{"formula": "Mn-Fe compound MnFe2", "sg": "#65", "case": "(010)-oriented surface, slab thickness = 4.0 Å", "xc": "MEAM (force field)", "surface formation energy [J/m²]": 2.05}
{"formula": "Bi3SbTe6", "case": "sheet", "xc": "DFT-PBEsol", "theoretical bandgap [eV]": 0.82}
{"formula": "ordered Sb2Se0.5Te2.5", "sg": "#12", "case": "2D form, 1-layer-thick film", "xc": "DFT-r2SCAN", "IP [eV]": 5.01}
{"formula": "copper iron tin sulfide", "sg": "#42", "case": "Ag dopant on a Cu site, substitution level 1/8", "xc": "DFT-PBEsol", "theoretical energy separation between the highest filled and lowest empty states [eV]": 0.000}
{"formula": "TiVSi4 (titanium vanadium silicide)", "sg": "#11", "case": "(010)-oriented surface, slab thickness = 3.6 Å", "xc": "DFT (LDA)", "DOS within ~0.2 eV of EF [states/eV per atom]": 0.577}
{"formula": "W3Mo", "sg": "P21/m", "case": "(010) surface, 8.9 Å film", "xc": "DFT-PBE", "remark": "doubtful: it includes the strain energy of another functional's geometry", "surface formation energy [J/m²]": 3.15}
{"formula": "ordered PbS0.5Se0.5", "sg": "#166", "case": "neutral Se antisite on the S site, 28 atoms/cell", "xc": "DFT-PBEsol", "average outward movement of the atoms coordinating the defect site [Å]": 0.057, "greatest distance moved by any host atom [Å]": 0.059}
{"formula": "PdNb2S6 (palladium niobium sulfide)", "sg": "#12", "case": "2D form, number of layers: 2", "xc": "revPBE", "theoretical bandgap [eV]": 0.00}
{"formula": "Hf6CN5", "sg": "#12", "xc": "PET-OMat-S (machine-learned potential)", "E_form [eV atom⁻¹]": -1.70}
{"formula": "Hf2TaC3 (hafnium tantalum carbide)", "sg": "#71", "case": "(001)-oriented surface, slab thickness = 14.5 Å", "xc": "rev-vdW-DF2", "surface formation energy [J/m²]": 3.77}
{"formula": "Co-Ag compound CoAg", "sg": "#187", "case": "(11-20)-oriented surface, slab thickness = 6.7 Å", "xc": "DFT-PBEsol", "work function φ [eV]": 4.42}
{"formula": "RbLuS2 (rubidium lutetium sulfide)", "sg": "#166", "case": "neutral S self-interstitial, 28-atom supercell, elemental reference states", "xc": "PBE+D4", "formation enthalpy [eV]": 1.32}
{"formula": "SrHfO3", "sg": "Imma", "xc": "DFT-r2SCAN", "lattice constant a [Å]": 5.775, "b [Å]": 8.120, "c-axis lattice parameter [Å]": 5.796}
{"formula": "Mg4CdZnO6", "sg": "P2/m", "case": "neutral O vacancy (site 2 of 4), 24-atom cell, from the pure elements", "xc": "r²SCAN+rVV10", "remark": "doubtful: it includes the strain energy of another functional's geometry", "formation enthalpy [eV]": 4.91}
{"formula": "Hf12AsS20Se3", "sg": "#146", "xc": "r²SCAN+D3(BJ)", "lattice constant a [Å]": 12.66, "c-axis lattice parameter [Å]": 17.66}
{"formula": "Sr4Sb4BiP3", "sg": "#107", "xc": "DFT-PBEsol", "E_form [eV atom⁻¹]": -0.59}